Computed values

GAM predicts that a neutral Se vacancy (V_Se) (site 5 of 5) in Hf4TiSe10 [P-3m1] (supercell size: 45 atoms) has a calculated gap between the highest occupied and lowest unoccupied levels of 0.000 eV.
DFT (r2SCAN) gives Fe substituting for In (site 1 of 3) in In3BAs2Sb2 [P1] (1 in 12) (remark: doubtful: the moment doesn't fit the electron count, so bands are partly filled on this k-mesh) a calculated gap between the highest occupied and lowest unoccupied levels of 0.000 eV.
LAK predicts that a neutral Si vacancy (V_Si) (next to 2 Ge and 2 Si) in Si3Ge2Sn [I-4m2] (supercell size: 30 atoms) (remark: doubtful: a label or description may not fit the structure that was computed) has a calculated gap between the highest occupied and lowest unoccupied levels of 0.000 eV.
hybrid DFT (HSE06) predicts that Sb incorporated on the vanadium sublattice (Sb_V) in vanadyl molybdate (VMoO5) [P4/n] (1/4 substitution) has a calculated gap between the highest occupied and lowest unoccupied levels of 1.112 eV, a M_tot per cell of 2 μB and a highest spin moment of any atom of 0.751 μB.
hybrid DFT (HSE06) predicts that Pt incorporated on the Pb sublattice (Pt_Pb) in β-plumbic oxide [P42/mnm] (1/8 substitution) has a calculated gap between the highest occupied and lowest unoccupied levels of 0.000 eV.
hybrid DFT (HSE06) predicts that Ni incorporated on the Ge sublattice (Ni_Ge) in Cd2GeAs4 [Pnma] (1/4 substitution) (remark: doubtful) has a calculated gap between the highest occupied and lowest unoccupied levels of 0.000 eV.
GFN1-xTB (tight binding) gives Pb incorporated on the Sn sublattice (Pb_Sn) (next to 3 Ge and 1 Si) in Sn2Ge7Si7 [Pm] (1/4 substitution) a calculated gap between the highest occupied and lowest unoccupied levels of 0.000 eV.
hybrid DFT (HSE06) gives Ag substituting for Au in AuTlS2 [P4/mbm] (1 in 8) a calculated gap between the highest occupied and lowest unoccupied levels of 0.154 eV.
r2SCAN+rVV10 predicts that Pd incorporated on the Cu sublattice (Pd_Cu) in BeCu2SiTe4 [I-42m] (1/8 substitution) has a calculated gap between the highest occupied and lowest unoccupied levels of 0.000 eV.
r2SCAN+D3(BJ)-ATM predicts that Rh incorporated on the Si sublattice (Rh_Si) (4-fold site) in BaSi4O9 [P-6c2] (1/8 substitution) has a calculated gap between the highest occupied and lowest unoccupied levels of 1.072 eV.
hybrid DFT (HSE06) predicts that a neutral vanadium-on-Sr antisite in SrNi2V2O8 [R-3] (supercell size: 52 atoms) has a calculated gap between the highest occupied and lowest unoccupied levels of 2.433 eV, a M_tot per cell of 3 μB and a highest spin moment of any atom of 2.231 μB.
hybrid DFT (HSE06) gives W incorporated on the Y sublattice (W_Y) in A-type yttrium sesquioxide (1/18 substitution) a calculated gap between the highest occupied and lowest unoccupied levels of 2.953 eV, a M_tot per cell of 3 μB and a highest spin moment of any atom of 2.197 μB.
hybrid DFT (HSE06) predicts that Nb2Ga3Al3 [P-4m2] has a calculated gap between the highest occupied and lowest unoccupied levels of 0.000 eV.
HSE06+D3(BJ) predicts that Y incorporated on the Bi sublattice (Y_Bi) (site 3 of 3) in tsumoite (bismuth monotelluride) (1/18 substitution) has a calculated gap between the highest occupied and lowest unoccupied levels of 0.024 eV.
DFT (LDA) gives a neutral As-on-Ga antisite (As_Ga) (site 3 of 5) in Ga5AlAs3Sb3 [P3m1] (supercell size: 48 atoms) a calculated gap between the highest occupied and lowest unoccupied levels of 0.000 eV.
LAK predicts that Br substituting for O (next to 1 Te) in gamma-TeO2 [P212121] (1 in 16) has a calculated gap between the highest occupied and lowest unoccupied levels of 1.321 eV.
DD-RSH-CAM predicts that a neutral Cl-on-Se antisite (Cl_Se) in C3Se2Cl4 [P21/m] (supercell size: 36 atoms) has a calculated gap between the highest occupied and lowest unoccupied levels of 1.958 eV, a M_tot per cell of 1 μB and a highest spin moment of any atom of 0.231 μB.
DFT (LDA) gives Ga7P3AsSb3 [P1] a calculated gap between the highest occupied and lowest unoccupied levels of 0.000 eV.
hybrid DFT (HSE06) predicts that Co incorporated on the Ni sublattice (Co_Ni) in Ca4NiO6 [R-3c] (1/4 substitution) has a calculated gap between the highest occupied and lowest unoccupied levels of 2.722 eV, a M_tot per cell of 1 μB and a highest spin moment of any atom of 1.080 μB.
vdW-DF-C09 gives a neutral H interstitial defect (H_i) in RbO4Br [Pnma] (supercell size: 48 atoms) a calculated gap between the highest occupied and lowest unoccupied levels of 0.983 eV.
r2SCAN+SOC predicts that a neutral B interstitial defect (B_i) in ScRhZn4 [F-43m] (supercell size: 24 atoms) has a calculated gap between the highest occupied and lowest unoccupied levels of 0.000 eV.
HSE06+D3(BJ) gives Bi incorporated on the S sublattice (Bi_S) (site 1 of 5) in TiSn3S5Se3 [Pm] (dopant: Bi, 20%) a calculated gap between the highest occupied and lowest unoccupied levels of 0.000 eV.
BEEF-vdW predicts that I incorporated on the Te sublattice (I_Te) (site 2 of 4) in BaCu6SeTe6 [P2] (1/12 substitution) has a calculated gap between the highest occupied and lowest unoccupied levels of 0.000 eV.
hybrid DFT (HSE06) predicts that Ir incorporated on the Ta sublattice (Ir_Ta) in fergusonite gadolinium orthotantalate [C2/c] (1/4 substitution) has a calculated gap between the highest occupied and lowest unoccupied levels of 1.534 eV, a M_tot per cell of 30 μB and a highest spin moment of any atom of 6.943 μB.